Crystal  Symmetry  Case  Functional  Result
Ni2Ga3  P-3m1  -  r²SCAN  energy of the cheapest swap of two unlike atoms 1.87 eV
W2Co21B6  Fm-3m  -  r²SCAN  density 9.85 g/cm³; energy above competing phases 23 meV/atom; cohesive energy 5.39 eV/atom; states at Fermi level 0.76 per eV per atom
Zr4BN2  Cmcm  -  r²SCAN  energy of formation -1.3 eV/atom
Ca3Fe3N5  P1  -  r²SCAN  density 4.14 g/cm³; energy above competing phases 64 meV/atom; cohesive energy 4.68 eV/atom
ScGa3N4  Cm  Ni interstitial (Ni_i)  r2SCAN, against HSE06's band edges  defect's donor level, below the conduction-band bottom 1.01 eV; defect's deepest level, from the nearer band edge 1.01 eV
stephanite (Ag5SbS4)  -  neutral vacant Ag site (Va_Ag)  r2SCAN+rVV10  change of the net moment by a vacancy 0.00 μB
Zr4RuPd  P4/mmm  -  r²SCAN  volume 20 Å³/atom
La8TiIr24Ga15  Cmm2  -  r²SCAN  volume 18 Å³/atom
In4As3P  Pmm2  -  r²SCAN  density 5.34 g/cm³; energy above competing phases 3 meV/atom; cohesive energy 3.08 eV/atom
Li5Ni3Sn2O10  P1  -  HSE06  calculated band gap 2.6 eV
Y2Cu2Zn  Immm  (112) surface  r²SCAN  surface energy 1.2 J/m2
SrNiTeO6  P312  element: Ni  PBEsol+U+V  mean U by linear response 9.78 eV; mean V to the ligands by linear response 1.22 eV; d share of the valence-band top by PBEsol+U+V 3 %
CaPo  Fm-3m  -  HSE06 with spin-orbit coupling where it matters, averaged at 300 K, over all directions  mean hole mass in HSE06 0.35 mₑ
Zn2TaN3  Cmc21  -  r²SCAN  flatness of the equilibrium shape 1.28; mean surface energy of the equilibrium shape 1.541 J/m²
Heusler Co2ZrAl  -  -  r²SCAN  volume 14 Å³/atom
LaCu3  Cmcm  -  r²SCAN  volume 18 Å³/atom